DFT results

| Crystal | Space group | Case | Theory | Remark | Result |
|---|---|---|---|---|---|
| gaseous Bi(OtBu) | - | name: (tert-butoxo)bismuth | B2GP-PLYP-D3(BJ)//ωB97X-D3(BJ) | the singlet is spin-contaminated, so the true gap is probably about twice this | singlet–triplet electronic energy gap (E$_S$ − E$_T$) 0.29 eV |
| compressively strained SiO$_2$/Si(001) (1.5% biaxial) | - | O atom (bonded to 2 Si at 1.61 to 1.68 Å with an angle of 131°; 3.1 Å from the defect's centre; 1.5 Å into the amorphous SiO2 from the interface) at a Si dangling bond (backed by three Si, a centre of the Pb family) (charge -1; 0.7 Å into the Si from the interface) in a stack | PBEsol ΔSCF on HSE06 geometries | atoms' shifts narrowly missed their lab check; one small model of the interface | O 1s chemical shift relative to the same atom in the absence of the defect -0.59 eV; contribution of initial-state effects to the oxygen 1s XPS shift compared with the same atom without the defect -0.54 eV; core-hole screening contribution to the O 1s shift with respect to the same atom in the absence of the defect -0.05 eV |
| non-crystalline In–Ga–Zn oxide with [In]:[Ga]:[Zn] = 1:2:1 | - | O atom (neighbours Ga at 1.84 Å (which has 4 O), Zn at 1.95 Å (4 O), Ga at 1.98 Å (5 O)), defect-free, quenched sample 4, 1 eV broadening, energy scale calibrated to ZnO's measured peak | LAK with a full core hole on r2SCAN geometries | such values missed their lab check; a learned potential made the glass | O K-edge absorption threshold (taken at a cross-section of 0.25 Mb) 532.36 eV; O K-edge absorption centroid position in the 528–548 eV window 538.66 eV; O K-edge XAS peak position (1st of 4 peaks) 534.1 eV; O K-edge NEXAFS peak energy (2nd peak out of 4) 539.8 eV; energy of the 3rd of 4 absorption maxima at the oxygen K edge 542.6 eV; location of the 4th of 4 maxima in the O K-edge absorption cross-section 546.4 eV |
| amorphous SiO$_2$ with 4.1 OH per 100 Å² of surface | - | bis(cyclopentadienyl)ruthenium adsorbed on a full inhibitor layer of (dimethylamino)trimethylsilane (bound by SiMe3(NMe2) + H* → SiC3H9* + C2H7N; 2.8 per nm²), less one molecule per cell,, 1.45 nm² cell, gas at 10 Pa | transition-state theory on HSE06-D3(BJ)//r2SCAN+rVV10 | not checked against measurements; one patch of a glass that a learned potential made; the slab has a lower form; with estimated vibrations | lg θ$_{eq}$ for molecular adsorption at 250 °C, with no reactions considered -5.7 |
| amorphous MoO3 with 4.1 OH per nm² (a model of molybdenum's native oxide) | - | reaction aniline → NHPh* + H* (by N-H scission), 1.46 nm² cell | rev-vdW-DF2//r2SCAN+rVV10 | r2SCAN+rVV10 missed its lab check on barriers; a spin crossing wasn't calculated; an electron probably moves on adsorption; its electronic state is in doubt; one patch of a glass that a learned potential made; the adsorbed molecule is an ion; the path was followed in a higher electronic state | activation energy from the adsorbed state 1.21 eV |
| formation of the neutral aqueous complex [AuI(H$_2$O)] from [Au(H$_2$O)$_2$]⁺ and I⁻ with release of H$_2$O | - | - | DLPNO-CCSD(T)/CBS//B3LYP-D4 plus ωB97M-V/SMD solvation with no outer waters | the same calculation in ωB97M-V/SMD missed its lab check; the method's mean absolute error on like measurements is 9.5 log units | log10 of the complex formation constant at 25 °C 21.5 |
| Ge | Fd-3m | B on Ge's site at the intrinsic stacking fault on (111), charge -1, relative to its site in the bulk | PBEsol on rescaled r2SCAN geometries (VASP) | not checked against measurements | E$_{seg}$ (hexagonal stacking, 0.4 Å from the fault midplane) 0.075 eV; E$_{seg}$ (hexagonal stacking, 2.9 Å from the fault midplane) 0.067 eV; site energy ΔE in a cubic (ABC) stacking environment, 3.7 Å from the central plane of the planar defect 0.014 eV |
| TiSi | Pnma | Ti vacancy | PBEsol + dilute-defect thermodynamics | not checked against measurements | effective E$_f$ of the defect in stoichiometric material at low T 2.35 eV |